First-principles data

## formation of SiHI2* and H* from SiH2I2* on the Co/Si-terminated CoSi(100) slab with I preadsorbed at an areal density of 5.1 nm⁻², simulation cell of 1.17 nm² in the surface plane
harmonic transition-state theory on r2SCAN+rVV10//rev-vdW-DF2 results
remark: the same calculation in rev-vdW-DF2 missed its lab check on clean surfaces' barriers; the layer rearranges into a higher form than its reference, and a lower one may exist; the search may have missed a lower arrangement of the layer; any barrier to entering the layer is left out; the slab's lower magnetic state isn't used
log10 of the reaction probability per collision from the gas (300 °C, if the layer doesn't block it): -3.4

## bond-breaking step CH3CH(CH3)OH* → CH3CH(CH2)OH* + H* on fluorine-precovered molybdenum (110), 10.7 F nm⁻², simulation cell of 1.12 nm² in the surface plane
harmonic transition-state theory on optB88-vdW//rev-vdW-DF2 results
remark: the same calculation in rev-vdW-DF2 missed its lab check on clean surfaces' barriers; the layer has a lower arrangement that the search missed; the layer rearranges into a higher form than its reference, and a lower one may exist; any barrier to entering the layer is left out; may be too fast, as any rise to the separated fragments isn't counted
log10 of the reaction probability per collision from the gas (300 °C, if the layer doesn't block it): -2.5